Calculated properties

| Compound | Space group | Theory | Result |
|---|---|---|---|
| ordered Hg0.5Cd0.5I2 | P-4m2 | r2SCAN, averaged at 300 K | mean hole mass 1.32 mₑ |
| PdPtCd2 | P4/mmm | DFT-r2SCAN | energy of formation -0.43 eV/atom |
| Cu4TiTe4 | P-43m | LAK | theoretical excess of the least direct gap over the band gap in LAK 0.04 eV |
| Pt3Ga2Al3Si | I-4m2 | DFT-r2SCAN | least plasma energy over polarisations 6.51 eV; share of sunlight that a flat surface absorbs 22 %; plasmonic quality −ε1/ε2 at 532 nm 2.38; reflectance at 532 nm 77 %; transmittance of daylight through a film 10 nm thick 60 %; contrast of the reflectance between polarisations at 532 nm 2 points |